Computed values

- HfAl$_{2}$O$_{5}$ glass, reaction Hf-O + NH3 → Hf-NH2 + H-O of one molecule with one Hf-O bond, minimum from a search over such bonds: rev-vdW-DF2 on r²SCAN+rVV10 geometries (remark: barely checked against measurements; a learned potential made the glass; probably about 0.2 eV too low, to judge by coupled cluster on molecules; the search is unsure in glasses with a metal; the molecule may have easier ways to react; the attacked bond doesn't fully break; a higher saddle may lie on the way) transition-state energy relative to the gas-phase molecule and pristine glass 0.03 eV
- TiSi$_{2}$O$_{6}$ glass, reaction Ti-O + NH3 → Ti-NH2 + H-O of one molecule with one Ti-O bond, scission of a representative 1.93 Å bond, with 5 O around the attacked titanium and 3 Ti around the leaving oxygen, whose other bonds lie 92° and 128° from it: rev-vdW-DF2 on r²SCAN+rVV10 geometries (remark: barely checked against measurements; a learned potential made the glass; other bonds change too; probably about 0.2 eV too low, to judge by coupled cluster on molecules; the search is unsure in glasses with a metal) transition-state energy relative to the gas-phase molecule and pristine glass 1.09 eV
- silicon-rich hydrogenated amorphous silicon nitride (SiN:H) with 13% H (modelled as Si52N56H16), reaction Si-H + H2 → Si-H + H2 of one molecule with one Si-H bond, at one 1.48 Å bond picked as typical, with the attacked Si bonded to 1 H and 3 N, and the leaving H to 1 Si: r²SCAN on r²SCAN+rVV10 geometries (remark: barely checked against measurements; the glass is a bond-switching model; other bonds change too; probably about 0.2 eV too low, to judge by coupled cluster on molecules) transition-state energy relative to the gas-phase molecule and pristine glass 2.54 eV, E$_{a}$ (from the molecule's lowest state next to the bond) 2.52 eV
- non-crystalline SiO$_{2}$ of normal mass density from a bond-switching simulation, reaction Si-O + HBr → Si-Br + H-O of one molecule with one Si-O bond, minimum from a search over such bonds: r²SCAN+rVV10 (remark: barely checked against measurements; the glass is a bond-switching model; probably about 0.2 eV too low, to judge by coupled cluster on molecules; the attacked bond doesn't fully break) transition-state energy relative to the gas-phase molecule and pristine glass 0.58 eV